Task: estimate the r2SCAN result for B2 ScAg in Pm-3m.
Answer: bulk modulus B 89 GPa

Q: What does r2SCAN+rVV10 give for LaScSi<sub>3</sub> (111) in No. 63?
A: The surface energy γ is 1.09 J m-2.

Q: What does r2SCAN give for Sc3Zn in Pm-3m?
A: The formation energy from the elements is -0.10 eV per atom.

Task: estimate the RPA on RPBE's orbitals, for r2SCAN's lowest face result for TiGeSb in No. 129.
Answer: γ<sub>RPA</sub> 1.11 J m-2

Q: What does r2SCAN+rVV10 give for ScCo<sub>2</sub>Ga<sub>3</sub> in No. 63?
A: The elongation of the crystal's equilibrium form is 1.13, the degree of flatness of the equilibrium particle shape is 1.114, the area fraction of the dominant facet family in the Wulff shape is 25 %, the ⟨γ⟩_Wulff is 1.69 J m-2, the formation energy of a 5 nm nanoparticle is -0.164 eV per atom and the equilibrium crystal shape (ECS) sphericity Ψ is 0.94.

Task: estimate the r2SCAN result for Cu<sub>7</sub>Ge (111) in No. 225.
Answer: surface energy γ 1.30 J m-2

Task: estimate the r2SCAN result for PtSi<sub>64</sub> (0001) in No. 166 (remark: may be polar).
Answer: surface energy γ 1.61 J m-2

Q: What does r2SCAN give for the (31-1) surface of Sr2InRuO6 in C2/m?
A: The ionisation energy is 5.71 eV.

Q: What does r2SCAN give for LiAu<sub>3</sub>Ga in No. 11?
A: The ρ<sub>calc</sub> is 13.10 g/cc, the E<sub>hull</sub> (compound itself excluded from the hull) is 19 meV/atom, the atomisation energy per atom is 3.26 eV per atom and the total density of states (TDOS) at E<sub>F</sub> is 0.28 per eV per atom.

Task: estimate the r2SCAN+rVV10 result for ordered Mg<sub>0.2</sub>Cd<sub>0.8</sub>Te (121) in No. 82.
Answer: surface energy γ 0.51 J m-2

Task: estimate the HSE06 result for Ca<sub>3</sub>AlSb<sub>3</sub> in No. 62.
Answer: calculated minimum direct energy gap 0.81 eV and calculated E<sub>g</sub>^SOC 0.60 eV
As measured, it has a band gap of 0.65 eV.

Q: What does r2SCAN give for CoIr in No. 187?
A: The net magnetic moment μ is 1.30 μ_B/atom.

Task: estimate the revTPSS result for Sr<sub>2</sub>MgAg<sub>2</sub> in No. 15.
Answer: net magnetic moment μ 0.00 μ_B/atom

Task: estimate the r2SCAN result for Tm4PtGe3 in Pmm2.
Answer: formation energy from the elements -1.07 eV per atom

Q: What does r2SCAN give for ordered Mg<sub>0.75</sub>Cd<sub>0.25</sub>S in No. 31?
A: The ρ<sub>calc</sub> is 2.79 g/cc, the E<sub>hull</sub> (compound itself excluded from the hull) is 17 meV/atom and the atomisation energy per atom is 3.70 eV per atom.

Q: What does r2SCAN give for PdInSb in No. 131?
A: The ρ<sub>calc</sub> is 8.35 g/cc, the E<sub>hull</sub> (compound itself excluded from the hull) is 41 meV/atom, the atomisation energy per atom is 3.41 eV per atom and the total density of states (TDOS) at E<sub>F</sub> is 0.32 per eV per atom.